Computed values

TiAlCo2 [P4/mmm, no. 123]
functional: PBEsol
near-Fermi-level density of states (DOS, window half-width ≈ 0.2 eV): 0.673 states/eV per atom
average electron speed at the Fermi level: 2.739 10⁵ m/s
spin polarization ratio near the Fermi energy: 15.99 %
modulus of rigidity (Hill average): 93.45 GPa
VRH-averaged elastic modulus E: 241.4 GPa
second-order elastic constant C11: 333.5 GPa

GdPd2Si2 [I4/mmm], -4.5% uniaxial strain along [001], other dimensions held
functional: optPBE-vdW
near-Fermi-level density of states (DOS, window half-width ≈ 0.2 eV): 0.490 states/eV per atom
spin polarization ratio near the Fermi energy: -15.09 %
largest on-site spin moment: 6.776 Bohr magnetons
E(ε) − E(0): 24.27 meV atom⁻¹
σ_uniaxial (tensile > 0): -10.13 GPa

Sc2Zn5Hg [Amm2], on the lattice of Sc2Zn5In
functional: PBEsol
near-Fermi-level density of states (DOS, window half-width ≈ 0.2 eV): 0.492 states/eV per atom

BaSbAs2 [C2/m], +6.75% shear strain between [010] and [100]
functional: MS-B86bl
near-Fermi-level density of states (DOS, window half-width ≈ 0.2 eV): 0.061 states/eV per atom

Nb2Ge3 [C2/m, no. 12]
functional: PBEsol
near-Fermi-level density of states (DOS, window half-width ≈ 0.2 eV): 0.320 states/eV per atom

Co2NiSi2 [P3m1, no. 156]
functional: BEEF-vdW
near-Fermi-level density of states (DOS, window half-width ≈ 0.2 eV): 0.792 states/eV per atom
spin polarization ratio near the Fermi energy: -40.43 %
largest on-site spin moment: 1.582 Bohr magnetons

La2Ir3CdSi4 [P-4m2, no. 115], P = 1.5 GPa
functional: BEEF-vdW
near-Fermi-level density of states (DOS, window half-width ≈ 0.2 eV): 0.611 states/eV per atom

Ba2SrRuS6 [I4/m]
functional: PBEsol
near-Fermi-level density of states (DOS, window half-width ≈ 0.2 eV): 0.530 states/eV per atom
spin polarization ratio near the Fermi energy: -26.57 %
largest on-site spin moment: 0.392 Bohr magnetons

americium(III) oxychloride [P4/nmm, no. 129], ε_[110] = +2.25%, uniaxial
functional: mBEEF
remark: doubtful
near-Fermi-level density of states (DOS, window half-width ≈ 0.2 eV): 1.458 states/eV per atom
spin polarization ratio near the Fermi energy: 100 %

In4NPSb2 [P3m1, no. 156], in the unit cell of In4NPAs2
functional: TASK
near-Fermi-level density of states (DOS, window half-width ≈ 0.2 eV): 0.094 states/eV per atom

MoReS4 [P-6m2, no. 187]
functional: rev-vdW-DF2
remark: doubtful: the average over energy may be far from the value at the Fermi level itself, and can even change the other way
near-Fermi-level density of states (DOS, window half-width ≈ 0.2 eV): 0.561 states/eV per atom

Pd7Pb [Fm-3m, no. 225], P = 4 GPa
functional: LDA
near-Fermi-level density of states (DOS, window half-width ≈ 0.2 eV): 1.280 states/eV per atom

Ti2Rh4Ni2B [I4/mmm, no. 139]
functional: PBEsol+SOC
near-Fermi-level density of states (DOS, window half-width ≈ 0.2 eV): 0.644 states/eV per atom

RhNi7 [Fm-3m, no. 225], (001) in-plane biaxial strain of -1.6%
functional: PBEsol
near-Fermi-level density of states (DOS, window half-width ≈ 0.2 eV): 1.683 states/eV per atom
spin polarization ratio near the Fermi energy: -60.86 %
largest on-site spin moment: 0.762 Bohr magnetons
E_MCA (positive: easy axis, negative: easy plane): -0.014 meV atom⁻¹
E_MCA/V (easy axis positive): -0.202 MJ/m³
m_L (most magnetic element): 0.045 Bohr magnetons

NiVO3 [R-3]
functional: PBEsol
near-Fermi-level density of states (DOS, window half-width ≈ 0.2 eV): 0.352 states/eV per atom
spin polarization ratio near the Fermi energy: -99.92 %
largest on-site spin moment: 1.184 Bohr magnetons

TaCu4Al5 [P4/mmm, no. 123]
functional: r2SCAN
near-Fermi-level density of states (DOS, window half-width ≈ 0.2 eV): 0.358 states/eV per atom

MgV3N [Pm-3m], on the lattice of MgTi3N
functional: TPSS
near-Fermi-level density of states (DOS, window half-width ≈ 0.2 eV): 1.065 states/eV per atom
spin polarization ratio near the Fermi energy: 1.33 %
largest on-site spin moment: 0.702 Bohr magnetons

VNi5 [C2/m, no. 12]
functional: LDA
near-Fermi-level density of states (DOS, window half-width ≈ 0.2 eV): 1.026 states/eV per atom

Sc5HfAg4 [P4/mmm]
functional: HSE06
near-Fermi-level density of states (DOS, window half-width ≈ 0.2 eV): 0.649 states/eV per atom

FeCoMnNi [P2/m, no. 10]
functional: LDA
remark: not the ground state
near-Fermi-level density of states (DOS, window half-width ≈ 0.2 eV): 1.516 states/eV per atom
average electron speed at the Fermi level: 2.175 10⁵ m/s
spin polarization ratio near the Fermi energy: 32.64 %
largest on-site spin moment: 1.665 Bohr magnetons

TiS2 [P63/mmc]
functional: LDA
near-Fermi-level density of states (DOS, window half-width ≈ 0.2 eV): 0.434 states/eV per atom

Ti2Pb3 [Fdd2]
functional: PBEsol
near-Fermi-level density of states (DOS, window half-width ≈ 0.2 eV): 0.864 states/eV per atom

Cs2RbAgF6 [Fm-3m, no. 225]
functional: vdW-DF-cx
remark: doubtful: a missing or small moment may come from starting with too little spin, or none
near-Fermi-level density of states (DOS, window half-width ≈ 0.2 eV): 0.983 states/eV per atom

BaRh3Sn2 [P6/mmm, no. 191], (11-20) in-plane biaxial strain of -1%
functional: PBEsol
near-Fermi-level density of states (DOS, window half-width ≈ 0.2 eV): 0.351 states/eV per atom
mean in-plane normal stress in the tension-positive convention: -2.559 GPa